First-principles data

Task: estimate the RPBE result for Zn diffusion along the bcc Mo Σ5[001](310) STGB (remark: the same calculation in r2SCAN missed its lab check).
Answer: zinc interstitial or interstitialcy migration barrier in the [001] direction 1.10 eV and zinc interstitial or interstitialcy migration barrier in the [1-30] direction 1.10 eV